- alpha-KHF2 (I4/mcm): r2SCAN meta-GGA density 2.45 g/cm³, energy above competing phases -44 meV/atom, cohesive energy 3.66 eV/atom [observed: density = 2.37 g/cm³]
- Cs₂CrBr₂Cl₂ (Cmce, orthorhombic): DFT (PBE) density 3.62 g/cm³, energy above competing phases 28 meV/atom, cohesive energy 3.09 eV/atom
- Cs₂AgCuO₂ (Fmmm, orthorhombic): r2SCAN meta-GGA density 5.03 g/cm³, energy above competing phases -4 meV/atom, cohesive energy 3.28 eV/atom
- Ba₂MnPb₂ (Ibam, orthorhombic): r2SCAN meta-GGA density 6.38 g/cm³, energy above competing phases 144 meV/atom, cohesive energy 3.08 eV/atom, states at Fermi level 0.48 per eV per atom
- LiCo2O3 (P-1): r²SCAN+U density 5.27 g/cm³
- La₃CdMn₄O₁₂ (R3̄c, rhombohedral): r²SCAN+U density 6.70 g/cm³, energy above competing phases 10 meV/atom, states at Fermi level 0.09 per eV per atom
- Na₂OH₆F₆ (P2₁/c, monoclinic): r²SCAN+rVV10 density 2.09 g/cm³, energy above competing phases 16 meV/atom, cohesive energy 3.58 eV/atom
- UZrN₂ (R3̄m, rhombohedral): r2SCAN meta-GGA density 11.11 g/cm³, energy above competing phases -30 meV/atom, cohesive energy 6.97 eV/atom, states at Fermi level 0.37 per eV per atom
- CsSr₂ReO₆ (C2/m, monoclinic): r2SCAN meta-GGA density 6.27 g/cm³, cohesive energy 5.36 eV/atom
- CrNbF₆ (R3̄, rhombohedral): r²SCAN+rVV10 density 4.25 g/cm³, energy above competing phases 61 meV/atom, cohesive energy 5.05 eV/atom
- Zr₃Ti₅Mo (P6̄2m, hexagonal): r2SCAN meta-GGA density 5.82 g/cm³, energy above competing phases 121 meV/atom, cohesive energy 5.03 eV/atom, states at Fermi level 1.01 per eV per atom
- CaFe₂O₄ (P2₁, monoclinic): r²SCAN+U density 3.68 g/cm³, energy above competing phases 54 meV/atom [observed: CaFe2O4 (Pnma): density = 4.68 g/cm³]
- TiNbFe4 (F-43m): r2SCAN meta-GGA density 7.51 g/cm³, energy above competing phases 15 meV/atom, cohesive energy 5.07 eV/atom, states at Fermi level 0.82 per eV per atom
- Ce₂YbHfO₆ (P2₁/c, monoclinic): r²SCAN+U density 8.44 g/cm³, energy above competing phases 14 meV/atom
- SrRhF₇ (P2₁, monoclinic): r2SCAN meta-GGA density 3.91 g/cm³, cohesive energy 3.96 eV/atom
- LiCoFe₄O₈ (R3m, rhombohedral): r²SCAN+U density 4.72 g/cm³
- Ho₃InO₆ (R3, rhombohedral): optB86b-vdW density 8.39 g/cm³, energy above competing phases 51 meV/atom
- Li₅Mn₆N₆ (I4/mmm, tetragonal): r2SCAN meta-GGA density 3.82 g/cm³, energy above competing phases 109 meV/atom, cohesive energy 3.79 eV/atom, states at Fermi level 0.35 per eV per atom
- Ag3AsS4 (I-42m): r²SCAN+rVV10 density 4.89 g/cm³, cohesive energy 3.23 eV/atom
- NaBiS2 (C2/c): r²SCAN+rVV10 density 5.25 g/cm³, energy above competing phases 20 meV/atom, cohesive energy 3.33 eV/atom
- MgRhAs (P6₃/mmc, hexagonal): r2SCAN meta-GGA density 7.00 g/cm³, cohesive energy 3.79 eV/atom, states at Fermi level 0.41 per eV per atom
- MnTcO3 (R-3): r²SCAN+U density 5.89 g/cm³
- vacancy-ordered double perovskite Cs₂TeBr₆: r²SCAN+rVV10 density 4.52 g/cm³, energy above competing phases -115 meV/atom, cohesive energy 2.69 eV/atom
- Ti₄SiSb₂ (I4/mcm, tetragonal): DFT (PBE) density 5.89 g/cm³, cohesive energy 5.07 eV/atom, states at Fermi level 1.02 per eV per atom